Formula & Symmetry & System & Functional & Remark & Result \\
\hline
bare Cu(111) surface & - & tetrakis(ethylmethylamido)hafnium adsorbed on a full inhibitor layer of acetic acid (bound by AcOH → C2H3O2* + ½ H2; 6.7 per nm²), less one molecule per cell,, surface cell area 1.48 nm² & rev-vdW-DF2//r²SCAN+rVV10 & not checked against measurements & molecular adsorption energy (negative if bound) -0.62 eV \\
Ti(N(CH3)2)3Cp adsorbed on Al-terminated γ-TiAl(110) & - & - & rev-vdW-DF2 & - & d$_{min}$(N–Al), adsorbate N to surface Al 2.11 Å; length of the longest Ti-N bond within the adsorbed species 2.22 Å; length of the longest C-N bond within the adsorbed species 1.49 Å; length of the longest Ti-C bond within the adsorbed species 2.41 Å; longest C–C bond in the adsorbed species 1.42 Å \\
gaseous Mg2(dmamp)2(acac)2 in the saturated vapor over solid Mg2(dmamp)2(acac)2 & - & crystalline molecular solid, P$\bar{1}$ symmetry, primitive-cell Z = 1 & PBE0-D4//rev-vdW-DF2 & the same calculation in rev-vdW-DF2 missed its lab check on differences between like compounds; melting and decomposition are ignored; this method overstates metal-organics' vapor pressures, on average over tenfold & vapor mole fraction y$_{i}$ at P$_{sat}$ = 1 Torr 1 \\
reaction Ti(N(CH3)2)* + H* → Ti* + HN(CH3)2* on Si-terminated C54-TiSi2(111) & - & - & rev-vdW-DF2 & this method missed its lab check; only an estimate, as no saddle converged & ΔE‡ from the separately adsorbed reactants 1.23 eV \\
phosphorus–rhenium neutral-atom pair in isolation & - & lowest state found, φ defined by V(r) = (Z_1Z_2e²/4πε_0r)φ(r) & scalar-relativistic r²SCAN & not checked against measurements & screening function at an interatomic distance of 0.6 Å 0.0320; screening function at an interatomic distance of 0.7 Å 0.0220; screening function at an interatomic distance of 0.8 Å 0.0155 \\
interstitial O in amorphous In-Ga-Zn-O with an In:Ga:Zn atomic ratio of 3:1:2 & - & relative to (1/2)O$_{2}$ with E$_{F}$ at the CB minimum, site whose relaxed q = 0 state is a peroxy group, bonds in Å: first O to Ga 1.89 and In 2.25, second O to In 2.29 and 2.31 & HISS & a learned potential made the glass; not checked against measurements, and a related check on crystals missed; a single hole may be bound too weakly; one site in one model; a lower form of another sort isn't counted & defect formation energy, q = -1 0.36 eV \\
otherwise clean Si0.5Ge0.5(001)-2×1, strained to the lattice of Si (−2.0%) & - & reaction SiH2CH3* → SiH2* + CH3* (decomposition of an adsorbed fragment; the group's CH3 moves to a surface Si atom that is three or more bonds from its site, and its Si atom bonds to a surface Ge atom that is two bonds from its site) at the two atoms of one dimer (Si-SiH2CH3 and Si-H), 2.36 nm² cell & r²SCAN+rVV10 & not checked against measurements; one random arrangement of the alloy & best-site reaction energy to the product, among the sites sampled -0.67 eV \\
IrSi & Pnma & N trapped at a vacancy of Ir, N next to 3 Si and 1 Ir, including the vacancy's formation, N taken from N2 gas, removed Ir referred to the pure element & DFT (r2SCAN) & not checked against measurements & solution energy E$_{sol}$ excluding zero-point energy 1.92 eV; solution energy E$_{sol}$ including zero-point energy 1.96 eV \\